Calculated properties

[r²SCAN] Mg₃Rh₅B₂ (magnesium rhodium boride) in P4/mbm, no. 127: interband imaginary permittivity ε″ at 0.5 eV = 49, interband imaginary permittivity ε″ at 0.75 eV = 42, interband imaginary permittivity ε″ at 1 eV = 27, interband imaginary permittivity ε″ at 1.25 eV = 18, interband imaginary permittivity ε″ at 1.5 eV = 17, interband imaginary permittivity ε″ at 2 eV = 14
[r2SCAN+rVV10] Ba₂PtSb₃ (barium platinum antimonide) in Fmmm, no. 69: interband imaginary permittivity ε″ at 0.5 eV = 25, interband imaginary permittivity ε″ at 0.75 eV = 9.8, interband imaginary permittivity ε″ at 1 eV = 10, interband imaginary permittivity ε″ at 1.25 eV = 12, interband imaginary permittivity ε″ at 1.5 eV = 13, interband imaginary permittivity ε″ at 2 eV = 17
[r²SCAN] CoPdAs (cobalt palladium arsenide) in P4/nmm, no. 129: resistivity × MFP, worst axis = 43.9 ×10⁻¹⁶ Ω m²
[r²SCAN] Ba₂ZrIrO₆ (barium zirconium iridium oxide) in Fm3̄m, no. 225: reflectance at 450 nm = 19 %, reflectance at 550 nm = 16 %, reflectance at 633 nm = 14 %, reflectance at 650 nm = 14 %
[r²SCAN] Mo₃Si₄ (molybdenum silicide) in I4/mmm, no. 139: atomic volume = 13.7 Å³ per atom
[r2SCAN+rVV10] C₁₄H₁₈Cl₂N₆O₆Pd in P1̄, no. 2: ΔHf = -0.15 eV atom⁻¹
[r²SCAN] RhPt₂Ge₄ (rhodium platinum germanide) in R3̄m, no. 166: N(EF) = 0.34 per eV per atom
[r2SCAN+rVV10] C₁₁H₈Cl₂N₂OZn in C2/c, no. 15: nitrogen 2p occupation number per atom = 3.7, barycentre of the filled part of the N 2p band referenced to the valence band edge Ev = -4.55 eV, hydrogen 1s occupation number per atom = 0.7, barycentre of the filled part of the H 1s band referenced to the valence band edge Ev = -5.74 eV, zinc 3d occupation number per atom = 10, barycentre of the filled part of the Zn 3d band referenced to the valence band edge Ev = -4.73 eV
[r²SCAN] C₂GeSbZr₄ in P6̄m2, no. 187: average Zr Bader charge = 1.66 e, average Ge Bader charge = -1.20 e, average C Bader charge = -2.19 e, average Sb Bader charge = -1.07 e
[r²SCAN] lanthanum orthotellurate (La₂TeO₆) in P321, no. 150: energy above the convex hull = 29 meV atom⁻¹, atomization energy per atom = 5.73 eV atom⁻¹, mass density = 5.95 g/cm^3, SOC-corrected formation energy = -2.705 eV atom⁻¹
[r²SCAN] La-Mg-Cu-Ag compound La₂Mg₄CuAg in Amm2, no. 38: ΔHf = -0.20 eV atom⁻¹
[r²SCAN] VWCr2 in P4/mmm: real dielectric function ε1(633 nm) = 16, absorptive part ε2 of the complex permittivity for 633 nm light = 34